Cd₂Yb (space group P6₃/mmc, hexagonal), (101̄0)-oriented surface, 15.4 Å film | DFT-PBEsol | surface energy 0.9 J/m2
AlNbNi₂ (space group P4/mmm, tetragonal), (110)-oriented surface, 5.9 Å film | DFT-r2SCAN | surface energy 2.1 J/m2
Nb₄W₃ (space group R3̄m, rhombohedral), (0001)-oriented surface, 19.4 Å film | DFT-PBEsol | surface energy 3.4 J/m2
AuPt₂Zn₆ (space group C2/m, monoclinic), (010)-oriented surface, 3.8 Å film | DFT-r2SCAN | surface energy 1.2 J/m2
AgInSrZn₂ (space group Imm2, orthorhombic), (010)-oriented surface, 8.7 Å film | BEEF-vdW (remark: doubtful: it includes the strain energy of another functional's geometry) | surface energy 0.7 J/m2
double perovskite InNbO₆Sr₂ (space group P2₁/c, monoclinic), (010)-oriented surface, 11.5 Å film | DFT-HSE06 | surface energy 1.2 J/m2
Ni₆Sc₂Si (space group P3̄m1, trigonal), (0001)-oriented surface, 5.3 Å film | DFT-r2SCAN | surface energy 1.7 J/m2
BaSbAs (space group P3m1), (11-20) surface, 12.0 Å film | DFT (LDA) (remark: doubtful: it includes the strain energy of another functional's geometry) | surface energy 0.4 J/m2
IrRh₂Sc₃Sn₃ (space group P6̄2m, hexagonal), (101̄0)-oriented surface, 12.8 Å film | r2SCAN+SOC (remark: doubtful: it includes the strain energy of another functional's geometry) | surface energy 1.5 J/m2
ordered NbW₀.₅Mo₀.₅ (space group F4̄3m, cubic), (110)-oriented surface, 4.5 Å film | SevenNet-0 (machine-learned potential) | surface energy 2.7 J/m2
Cu₂MgZn₄ (space group R3̄m, rhombohedral), (101̄1)-oriented surface, 10.8 Å film | DFT-PBEsol (remark: doubtful: the cells may differ in a second way, such as a distortion that only some of them made, so their differences needn't come from the stated change) | surface energy 1.0 J/m2
Au₄PdSc (space group C2/m, monoclinic), (010)-oriented surface, 4.3 Å film | DFT-PBEsol | surface energy 1.4 J/m2
Co2P2O7 (space group P21/c), (010) surface, 14.5 Å film | DFT-PBEsol (remark: not the ground state) | surface energy 0.6 J/m2
IrPdZnSn (space group I-4m2), (100) surface, 12.4 Å film | DFT-PBEsol | surface energy 1.3 J/m2
HKO (space group P2₁/c, monoclinic), (010)-oriented surface, 5.9 Å film | DFT-PBEsol | surface energy 0.4 J/m2
Zr2Co3Al (space group P63/mmc), (10-10) surface, 13.1 Å film | DFT-PBEsol | surface energy 2.5 J/m2